{"compound": "ordered In0.5Ga1.5O3", "space_group": "No. 8", "system": "under biaxial strain of +1% in the (010) plane", "method": "GGA-PBEsol", "cell volume per atom [Å³/atom]": 11.6}
{"compound": "EuPbTe2 (europium lead telluride)", "space_group": "No. 166", "method": "GGA-PBE", "cell volume per atom [Å³/atom]": 35.6}